{"compound": "clean W(110)", "system": "ordered monolayer of the alkyne C6H10 (R-C≡CH → RCC* + ½ H2, R = butyl)", "method": "rev-vdW-DF2", "remark": "not checked against measurements; a small difference, which magnifies errors", "reaction energy ΔEr per molecule inserted into the monolayer (from 3.54 to 4.04 molecules/nm², negative if downhill) [eV]": -3.0, "reaction energy ΔEr per molecule inserted into the monolayer (from 4.04 to 4.72 molecules/nm², negative if downhill) [eV]": -3.8}